Simulation summary

MnFe2Ga (Fm-3m) by HSE06 (remark: not the ground state) => net moment 2.57 μB/atom
BaEu4La (P4/mmm) by HSE06 => net moment 5.08 μB/atom
Rb<sub>2</sub>RuClBr<sub>5</sub> (I4mm, no. 107) by PBEsol => net moment 0.22 μB/atom
Ni2AuCu (C2/m) by PBEsol => net moment 0.20 μB/atom
VPd2Pt (P4/mmm) by PBEsol => net moment 0.30 μB/atom
FeCo<sub>3</sub>Mn<sub>4</sub> (Im-3m, no. 229) by r2SCAN (remark: doubtful) => net moment 1.88 μB/atom
Cs<sub>2</sub>MoOBr<sub>5</sub> (I4mm, no. 107) by PBEsol+U => net moment 0.11 μB/atom
LaMnBiO6 (P312) by MS0 (remark: not the ground state) => net moment 0.33 μB/atom
B2 CoHf, on the lattice of CoIn by HSE06 => net moment 0.49 μB/atom
Co<sub>5</sub>IrNi<sub>3</sub> (P31m, no. 157) by PBEsol => net moment 1.11 μB/atom
Fe<sub>2</sub>SnPb (Imm2, no. 44) by AM05 => net moment 1.09 μB/atom
GdSnC (P4/nmm, no. 129) by r2SCAN => net moment 2.26 μB/atom
Mn<sub>6</sub>GaSn<sub>2</sub>Si<sub>3</sub> (Cmmm, no. 65), at 16 GPa by HSE06 (remark: doubtful: the cell isn't fully relaxed) => net moment 1.35 μB/atom
L12 Pt<sub>3</sub>Ni, +4.5% shear strain between [110] and [001] by r2SCAN+rVV10 (remark: doubtful) => net moment 0.41 μB/atom
paramontroseite vanadium dioxide (Pnma, no. 62), +3.6% shear strain between [001] and [100] by PBEsol => net moment 0.33 μB/atom
ruthenium sesquisilicide (Ru<sub>2</sub>Si<sub>3</sub>) (I4/mmm, no. 139) by r2SCAN => net moment 0.25 μB/atom